Calculated properties

r²SCAN+SOC gives the (001) surface of BaCa2Sn in Cmcm (9.0 Å film) a work function Φ of 2.4 eV.
DFT (LDA) predicts that the (100) surface plane of NiCuSrP2 in I-4m2 (film 8.0 angstroms in thickness) has a work function Φ of 3.8 eV.
DFT-r2SCAN gives the (001) surface of RhCo in C2/m (12.9 Å film) (remark: doubtful) a work function Φ of 4.5 eV.
DFT-PBEsol gives the (10-10) surface plane of AlCu3Ti2 in P63/mmc (film 4.3 angstroms in thickness) a work function Φ of 3.9 eV.
DFT-HSE06 gives the (110) surface plane of SnNi2Ti in Fm-3m (film 4.3 angstroms in thickness) a work function Φ of 4.4 eV.
DFT-PBEsol gives a (11-20) film of Co2NiSi3 (about 8 Å thick ({110} on the underlying cubic axes), with Pd for the outermost Co) a work function Φ of 4.8 eV.
DFT-HSE06 gives the (110) surface plane of BiAu2Mg in P4/mmm (film 12.1 angstroms in thickness) a work function Φ of 4.2 eV.
DFT-HSE06 predicts that the (010) surface of Fe3CoNi6 in P21/m (4.0 Å film) (remark: doubtful) has a work function Φ of 4.6 eV.
DFT-PBEsol gives the (100) surface plane of Bi3InTe4 in I4/mmm (film 6.4 angstroms in thickness) a work function Φ of 3.9 eV.
DFT-HSE06 predicts that the (10-10) surface plane of AlAuNiZr in P-3m1 (film 7.4 angstroms in thickness) has a work function Φ of 3.9 eV.
DFT-r2SCAN predicts that the (001) surface of Fe8Al2Si in C2/m (15.8 Å film) (remark: doubtful) has a work function Φ of 4.1 eV.
DFT-r2SCAN predicts that the (110) surface plane of CoMo4Ta5 in P4/mmm (film 9.0 angstroms in thickness) has a work function Φ of 4.7 eV.